{"formula": "oxygen vacancy with added hydrogen near the interface between Si4O5N2 and (001) silicon", "case": "in the silicon, 0.6 Å away from interface 2", "xc": "r²SCAN", "remark": "one site in one model; a nearby site is lower; a lower state of another sort isn't counted; not checked against measurements", "binding energy Eb (> 0 if bound) with respect to the H interstitial 5.5 Å deep in Si, for EF at the Si VBM [eV]": 0.79, "binding energy EB (reference: H interstitial 5.5 Å into the Si, EF = (EC + EV)/2 in Si, positive means bound) [eV]": 0.87, "Eb (relative to H_i at 5.5 Å depth in Si, EF = EC of Si, positive if bound) [eV]": 0.93}